gallium nitride GaN, Al substitutional on Ga next to a Fe substitutional on Ga (Al_{Ga}–Fe_{Ga}), charge 0, spin 5/2, about C1 symmetry, nucleus: Ga with 4 N at 1.94 to 1.95 Å, 3.18 Å from the atom with the most spin, the lower in isotropic coupling's size of 2 such by HSE (remark: the isotropic part lacks core polarization) => gallium-69 hyperfine parameter along the principal axis of weakest coupling 4.68 MHz, intermediate-magnitude principal value of the ⁶⁹Ga hyperfine tensor 5.42 MHz, largest-magnitude principal value of the ⁶⁹Ga hyperfine tensor 8.03 MHz